First-principles data

* zinc-blende GaP (F-43m), (110) surface, 5.8 Å film: GGA-PBEsol ⟨dNN⟩ 2.335 Å, film thickness t from the outermost nuclear positions 4.268 Å, shortest nearest-neighbor distance 2.319 Å
* ordered Mg0.5Cd0.5Cl2 (P2/c), two-dimensional (2D) nanosheet, 2 layers thick: PBE+D3(BJ) ⟨dNN⟩ 2.537 Å, thickness between the outermost atoms 8.774 Å, mean layer spacing 5.900 Å
* Si2CGe (11-20) surface (R3m), slab thickness = 3.6 Å: GGA-PBE ⟨dNN⟩ 1.949 Å, film thickness t from the outermost nuclear positions 2.744 Å, shortest nearest-neighbor distance 1.818 Å
* B1 sodium bromide (1 1 0) surface, slab thickness = 6.4 Å: GGA-PBE ⟨dNN⟩ 2.953 Å, film thickness t from the outermost nuclear positions 4.255 Å, shortest nearest-neighbor distance 2.893 Å
* KSbS2 (0 0 1) surface (C2/c), slab thickness = 14.6 Å: r²SCAN ⟨dNN⟩ 2.614 Å, film thickness t from the outermost nuclear positions 12.09 Å, shortest nearest-neighbor distance 2.350 Å
* Y2ScInN4 (1 1 0) surface (P4mm), slab thickness = 9.5 Å: GGA-PBEsol ⟨dNN⟩ 2.259 Å, film thickness t from the outermost nuclear positions 7.200 Å, shortest nearest-neighbor distance 2.144 Å
* Fe2CoO3 (0 0 1) surface (I4/mmm), slab thickness = 12.6 Å: GGA-PBEsol ⟨dNN⟩ 2.071 Å, film thickness t from the outermost nuclear positions 10.78 Å, shortest nearest-neighbor distance 2.004 Å
* CsRbLu2Se4 (C2/m), (010) surface, 6.3 Å film: GGA-PBE ⟨dNN⟩ 2.939 Å, film thickness t from the outermost nuclear positions 5.506 Å, shortest nearest-neighbor distance 2.664 Å
* WRuO4 (1 0 0) surface (Cmmm), slab thickness = 10.2 Å: GGA-PBE ⟨dNN⟩ 1.928 Å, film thickness t from the outermost nuclear positions 9.813 Å, shortest nearest-neighbor distance 1.799 Å
* RuPdGeSi (1 0 0) surface (P2_1), slab thickness = 4.8 Å: r²SCAN (remark: doubtful: the cells may differ in a second way, such as a distortion that only some of them made, so their differences needn't come from the stated change) ⟨dNN⟩ 2.347 Å, shortest nearest-neighbor distance 2.299 Å
* TaNbAsP (1 0 0) surface (Imm2), slab thickness = 6.7 Å: GGA-PBEsol ⟨dNN⟩ 2.472 Å, film thickness t from the outermost nuclear positions 5.327 Å, shortest nearest-neighbor distance 2.370 Å
* Ta3CN2 (0 1 0) surface (Amm2), slab thickness = 13.7 Å: GGA-PBEsol ⟨dNN⟩ 2.058 Å, film thickness t from the outermost nuclear positions 12.78 Å, shortest nearest-neighbor distance 1.976 Å